We ran DFT (r2SCAN) on La2YSn (space group P4/mmm) and found that its electronic density of states near the Fermi level (within about 0.4 eV) is 1.160 states/eV per atom. When a (101)-oriented Y<sub>2</sub>Ti<sub>2</sub>O<sub>5</sub>S<sub>2</sub> surface (space group I4/mmm, #139) (slab thickness = 3.7 Å) is calculated with HISS, the computed band gap E<sub>g</sub> is 3.06 eV. Measurements on bulk Y2Ti2O5S2 (I4/mmm) find a band gap of 1.9 eV.